Simulation summary

Y2PtSi [Amm2, No. 38] by r²SCAN → calculated band gap 0.00 eV
L12 Ni3Pt by r²SCAN → density ρ 12.96 g cm⁻³, energy relative to competing phases -10 meV/atom, E_coh 5.00 eV per atom, DOS at E_F 1.29 per eV per atom
ordered Mg0.75Zn0.25S [Pmn21, No. 31] by r2SCAN+rVV10 → E_form -1.48 eV per atom
Eu2RuH6 [Fm-3m], (110) surface by r²SCAN → surface energy σ 0.82 J m⁻²
LaFe2AsN [Cmcm, No. 63] by r²SCAN → calculated band gap 0.00 eV
Y3ZrO [Pm-3m, No. 221] by r²SCAN → density ρ 5.32 g cm⁻³, energy relative to competing phases 127 meV/atom, E_coh 5.34 eV per atom, DOS at E_F 0.73 per eV per atom
wurtzite MgTe [P63mc], (10-10) surface, slab: large by the study of adsorption in HSE06 (starting from r2SCAN's structures) → HSE06 ΔE_ads(H) 1.78 eV
ordered CuIn0.5Al0.5Se0.5S1.5 [P1, No. 1] by HSE06 → calculated minimum direct band gap 1.88 eV, calculated band gap including spin-orbit coupling 1.87 eV
CoIr8 [I4/mmm, No. 139], single bismuth impurity atom by r²SCAN → dilute heat of solution of Bi 2.42 eV, enthalpy of solution of Bi at saturation 2.50 eV, relaxation volume of the Bi solute 8.9 Å³
Sn3Mo15Se19 [P21/m, No. 11] by r²SCAN → cell volume per atom 22.7 A^3/atom
HfBi [Cmcm, No. 63] by r²SCAN → net magnetic moment μ 0.00 μB per atom
Zr3N2 [R-3c] by r²SCAN → γ (most stable face and termination) 1.93 J m⁻²
Cd24ZnBe7O32 [Cm, No. 8] by HSE06 → calculated band gap 1.78 eV
CaAl2As2 [R-3m] by G0W0 with spin-orbit coupling → calculated band gap 1.17 eV
rock-salt ScSb [Fm-3m] by r²SCAN → shear modulus G 41 GPa, E-modulus 103 GPa
(0001)-oriented Ra5Nb4O15 surface [P-3m1, No. 164] by r²SCAN → surface energy σ 0.55 J m⁻²
ScHf3N4 [C2/m, No. 12], neutral N vacancy by r²SCAN → net magnetic moment of the vacancy supercell relative to the pristine supercell 0.00 μ_B
Zr2Ti3Os [R-3m], (11-20) surface by r²SCAN → work function φ 3.53 eV
Cr3GaN [P-4m2, No. 115] by HSE06 → calculated band gap 0.00 eV
Bi5Al3Br12 [R-3c, No. 167] by r²SCAN → density ρ 4.95 g cm⁻³, energy relative to competing phases 12 meV/atom, E_coh 2.83 eV per atom
K2MgTe2 [Ibam, No. 72] by r2SCAN+rVV10 → hole self-trapping energy 0.15 eV, energy of the self-trapped hole level above the valence band maximum 0.63 eV
Fe5Ni4 [I4/mmm] by r²SCAN → Wulff shape elongation 1.044, equilibrium crystal shape (ECS) flatness 1, dominant facet family's share of the equilibrium crystal shape (ECS) area 45 %, area-averaged γ of the equilibrium crystal shape (ECS) 2.36 J m⁻², nanoparticle formation energy (size 5 nm) 0.157 eV per atom, sphericity Ψ of the equilibrium particle shape 0.96
(001)-oriented SrCu9Si4 surface [I4/mcm, No. 140] by r²SCAN (remark: on (001), C next to Cu and Sr, O to Cu and Si) → kinetic barrier to dissociative adsorption of CO2 gas with the r2SCAN meta-GGA 0.063 eV
CrNi12Zn3 [P4/mmm, No. 123] by r²SCAN → E_form -0.08 eV per atom